Calculated properties

When wurtzite-structure GaN with 8.33% of its cation sites occupied by In (single-domain (0001) epitaxial film, 0% biaxial strain, alloy modeled by one Ga44In4N48 SQS) is calculated with GGA-PBEsol (remark: not checked against measurements), the C11 is 328 GPa, the C12 is 126 GPa, the C13 is 93 GPa, the C33 is 362 GPa and the C44 is 86 GPa.
We ran r²SCAN on polar orthorhombic (Pca21) Hf0.5Zr0.5O2 with Ca on 3.12% of the cation sites and compensating vacancies on 1.56% of the O sites ((111) film at -2% biaxial strain, one quasi-random Zr16Hf15CaO63 cell, single domain, axis 1 the long one and 3 along the polarization as counted from fluorite) (remark: not checked against measurements) and found that its C11 is 405 GPa, its C22 is 403 GPa, its C33 is 396 GPa, its C23 is 137 GPa, its C13 is 133 GPa and its C12 is 166 GPa.
When wurtzite AlN alloyed with In at 16.7% of cation sites, where In-containing and In-free basal cation planes alternate (single-domain configuration, supercell of Al40In8N48, σ_ij = 0 for all components) is calculated with HSE (remark: not checked against measurements), the C11 is 362 GPa, the C12 is 133 GPa, the C13 is 107 GPa, the C33 is 366 GPa and the C44 is 104 GPa.
When wurtzite AlN co-doped with Ca (16.7% of cation sites) and Hf (16.7% of cation sites) (single-domain (0001) epitaxial film, +1% biaxial strain, alloy modeled by one Al32Ca8Hf8N48 SQS) is calculated with r2SCAN+rVV10 (remark: not checked against measurements), the C11 is 266 GPa, the C12 is 126 GPa, the C13 is 113 GPa, the C33 is 206 GPa and the C44 is 89 GPa.
We ran GGA-PBEsol on wurtzite GaN co-doped with Mg (16.7% of cation sites) and Hf (16.7% of cation sites) (single-domain (0001) epitaxial film, +2% biaxial strain, alloy modeled by one Ga32Mg8Hf8N48 SQS) (remark: not checked against measurements) and found that its C11 is 251 GPa, its C12 is 108 GPa, its C13 is 101 GPa, its C33 is 193 GPa and its C44 is 81 GPa.
We ran HSE on wurtzite GaN with Be on 8.33% of the cation sites and Si on 8.33% of the cation sites (stress-free, one quasi-random Ga40Be4Si4N48 cell, single domain) (remark: not checked against measurements) and found that its C11 is 377 GPa, its C12 is 132 GPa, its C13 is 96 GPa, its C33 is 399 GPa and its C44 is 104 GPa.
When wurtzite GaN co-doped with Ca (8.33% of cation sites) and Si (8.33% of cation sites) (single-domain, fully relaxed Ga40Ca4Si4N48 supercell, one special quasi-random structure) is calculated with r2SCAN+rVV10 (remark: not checked against measurements), the C11 is 320 GPa, the C12 is 128 GPa, the C13 is 105 GPa, the C33 is 343 GPa and the C44 is 83 GPa.
We ran LDA on cation-codoped polar orthorhombic ZrO2 containing Ga (6.25% of cation sites) and Nb (6.25% of cation sites) (stress-free, one Zr28Ga2Nb2O64 SQS, monodomain, 1 = long axis, 3 = polarization direction with fluorite as the nonpolar reference) (remark: not checked against measurements) and found that its C11 is 363 GPa, its C22 is 376 GPa, its C33 is 375 GPa, its C23 is 129 GPa, its C13 is 114 GPa and its C12 is 145 GPa.